First-principles data

DFT-HSE06 run on BaCaAs2 (P-6m2), +1% uniaxial strain along [1-100] finished: lowest optical-branch frequency at the BZ center (negative for an imaginary mode) = 97.85 cm^-1